{"compound": "a-InGaZnO4 cooled at a rate of 3 × 10¹² K/s", "system": "O atom (bonded to 1 In, 2 Ga and 1 Zn at 1.83 to 2.28 Å), undefected host, quenched structure no. 5", "method": "r2SCAN with semicore states", "remark": "such values missed their lab check; a learned potential made the glass", "¹⁷O quadrupole coupling C_Q (eQV_zz/h) [MHz]": -3.92}